Simulation summary

Q: What does PET-MAD-S 1.6 (machine-learned potential) give for a neutral Au-on-Cu antisite (next to 2 Au, 6 Cu and 4 Ga) in AuCu5Ga2 (I4/mmm) (32-atom cell, from the pure elements)?
A: The formation energy is 0.20 eV.

Q: What does PET-OMat-S (machine-learned potential) give for a neutral K antisite on the Rb site (site 2 of 2) in orthorhombic I5KRb4 (Immm) (30-site supercell, all Δμ = 0 relative to the elemental phases)?
A: The formation energy is 0.04 eV.

Task: estimate the HSE result for neutral interstitial Te in monoclinic CdS3TeZn3 (Cm) (32-site supercell, all Δμ = 0 relative to the elemental phases) (remark: doubtful: it includes the strain energy of another functional's geometry).
Answer: formation energy 2.33 eV

Task: estimate the LAK result for a neutral Se antisite on the Pb site (next to 5 Se and 1 Te) in orthorhombic Pb6Se3Sn2Te5 (Amm2) (32-site supercell, all Δμ = 0 relative to the elemental phases) (remark: doubtful: it includes the strain energy of another functional's geometry).
Answer: formation energy 2.51 eV